First-principles data

tetragonal W2Fe5AlB2 [P4/mbm, tetragonal] by r2SCAN → occupation n_2p per B atom 2.7, mean energy of the filled boron 2p states measured from the Fermi level -4.82 eV
monoclinic BaSr2VF8 [P2/m, monoclinic] by r²SCAN+U → stiffness coefficient c11 96.7 GPa, stiffness coefficient c12 49.3 GPa, stiffness coefficient c13 48.6 GPa, stiffness coefficient c22 121 GPa, stiffness coefficient c23 50.8 GPa, stiffness coefficient c33 120 GPa
monoclinic Np(HPO3)2 [C2/m, monoclinic] by r²SCAN+rVV10 → avg. Bader charge (Np) 2.75 e, avg. Bader charge (H) -0.57 e, avg. Bader charge (P) 3.68 e, avg. Bader charge (O) -1.50 e
YNi2RhGa4 [R-3m] by r2SCAN → Re εr at 633 nm wavelength -1.6, ε″(633 nm) 15